compound  space group  case  theory  remark  result  experimental value
rhombohedral perovskite lanthanum aluminum oxide  -  -  r²SCAN  -  calculated band gap 4.4 eV  band gap 5.6 eV (perovskite)
hafnium zirconium vanadium sulfide (HfZrVS6)  No. 149  isolated sheet, 1 layer  rVV10  -  density of states within about 0.2 eV of the Fermi level 0.554 states/eV per atom; spin polarisation near the Fermi level 99.55 %; largest spin moment on one atom 1.029 μB  -
YNiO3  Pnma  -  GGA-PBEsol  -  volume 10 Å³/atom  -
titanium chromium germanide (Ti4CrGe3)  No. 140  (101)-oriented surface, 4.4 Å film  r²SCAN  -  surface energy 1.9 J/m2  -
ordered Ta0.5Nb0.5VO5  No. 1  Vac(V)^× (5-fold site), 28-atom cell  r²SCAN  doubtful  net spin moment of the cell 1 μB; largest spin moment on one atom 0.785 μB  -
zirconium tantalum sulfide (Zr3TaS8)  No. 166  -  rVV10  -  bulk modulus 41 GPa  -
lithium cerium copper phosphide (LiCeCu2P2)  -  (11-20)-oriented slab, about 8 Å thick, with Y for the outermost Ce  HSE06  -  net magnetic moment 0.1 μB/atom  -
Au-Ga-Sn compound Au3GaSn  No. 11  (010)-oriented surface, 8.4 Å film  GAM  -  density of states within about 0.2 eV of the Fermi level 0.379 states/eV per atom  -
Sr-Mg-Pd compound SrMgPd2  No. 166  (10-10)-oriented surface, 7.8 Å film  LDA  doubtful: it includes the strain energy of another functional's geometry  surface energy 1.2 J/m2  -
strontium cobalt ruthenium germanide (SrCoRuGe2)  No. 119  (100)-oriented surface, 8.2 Å film  TM  doubtful: it includes the strain energy of another functional's geometry  surface energy 1.7 J/m2  -
manganese cobalt iridium silicide (Mn3Co2IrSi6)  No. 12  -  HSE06  -  longitudinal speed of sound in a polycrystal 6.739 km/s; transverse speed of sound in a polycrystal 3.230 km/s; elastic Debye temperature 490.0 K  -
Cd6HgTe7  R3m  neutral Cd-on-Te antisite (site 2 of 7), 42-atom cell, from the pure elements  GGA-PBEsol  doubtful  formation energy 2.9 eV  -
Ta-Co-Al compound TaCo2Al5  No. 139  -  PET-OMat-S (machine-learned potential)  -  bulk modulus 141 GPa  -
GaI2  C2/m  Zn substituting for Ga, 1 in 8  optB88-vdW  doubtful: it includes the strain energy of another functional's geometry  substitution energy 0.6 eV  -
Ni-Zn-Al compound NiZn2Al6  No. 157  V(Al)^× (4-fold site), 27-atom cell  r2SCAN+rVV10  -  density of states within about 0.4 eV of the Fermi level 0.350 states/eV per atom  -
Sc-Pt-Pd-Zn compound ScPtPdZn  No. 119  -  PBEsol+DMFT  -  largest lasting moment of a d shell in the paramagnet 0.016 μB; largest instantaneous moment of a d shell 0.702 μB; mass enhancement of the quasiparticles 1.005  -
iron titanium oxide (Fe2Ti3O8)  No. 12  -  PBEsol+DMFT  -  largest lasting moment of a d shell in the paramagnet 3.813 μB; largest instantaneous moment of a d shell 3.845 μB  -
Co-Pt-Ni compound CoPt2Ni  -  (100)-oriented slab, about 9 Å thick ({110} on the underlying tetragonal axes), with Ru for the outermost Pt  HISS  doubtful  work function 4.5 eV  -
cesium gold telluride (CsAuTe)  No. 51  Cs(Au)^×, 24-atom cell  HSE06  -  calculated widest gap near the Fermi level 2.161 eV; calculated gap between filled and empty levels 2.161 eV  -
yttrium bismuth selenide (Y6BiSe5)  No. 12  V(Se)^× (site 1 of 3), 36-atom cell, from the pure elements  HSE06  doubtful: it includes the strain energy of another functional's geometry  formation energy 4.1 eV  -
Mg-Au-Ag compound Mg2Au2Ag3  No. 12  (001)-oriented surface, 12.9 Å film  MACE-MPA-0 (machine-learned potential)  -  surface energy 0.8 J/m2  -
Ir-Ru compound Ir3Ru  No. 69  -  PBEsol+DMFT  -  largest lasting moment of a d shell in the paramagnet 0.095 μB; largest instantaneous moment of a d shell 1.563 μB; mass enhancement of the quasiparticles 1.060  -
barium molybdenum fluoride (BaMoF6)  No. 148  Cr(Mo), 1 in 4  vdW-DF  doubtful: it includes the strain energy of another functional's geometry  substitution energy -1.2 eV  -
magnesium mercury selenide (Mg2HgSe3)  No. 9  (010)-oriented surface, 6.4 Å film  rev-vdW-DF2  -  electron affinity 4.2 eV  -